- 3C-SiC (F-43m), Zn on C's site, charge +1, 3 unpaired electrons, no free-carrier scattering, 1e20 defects/cm³: PBEsol (partly with r²SCAN force constants) + T-matrix and Boltzmann transport (remark: the same calculation in r2SCAN missed its lab check on dopants that give free carriers; the defect's scattering is probably a little low; leaves out scattering by the defect's spin or reorientation; may not be converged in the phonon mesh; from a small supercell, whose images affect the defect strongly) reduction of the lattice thermal conductivity at 300 K 60 %, added thermal resistivity at 300 K 3.2 m K/kW
- zinc-blende GeSi, Pd dopant on a Ge site, ordered cell, neutral defect density 1e20 cm⁻³: PBEsol (partly with r²SCAN force constants) + T-matrix and Boltzmann transport (remark: the same calculation in r2SCAN missed its lab check; rough, as its electronic state depends on the k-points; the real, disordered material conducts heat much less well; the force constants are rough) reduction of the lattice thermal conductivity at 300 K 78 %, added thermal resistivity at 300 K 33 m K/kW